According to r²SCAN, Y$_2$SiAlC in P4/mmm has a volume of 18.9 Å³ per atom.
At the HISS level, Sr$_2$PtAl in R3m (+1% uniaxial strain along [11-20]) shows a density of states within about 0.2 eV of the Fermi level of 0.656 states/eV per atom, a mean Fermi velocity of 5.460 10⁵ m/s, an energy relative to the unstrained cell of 0.503 meV/atom and a uniaxial stress, positive in tension of 0.396 GPa.